First-principles data

Crystal, Symmetry, Theory, Formation energy from the elements [eV/atom]
Cu₂PbS₄Zn, "Pmn2₁, no. 31", DFT-PBEsol, -0.37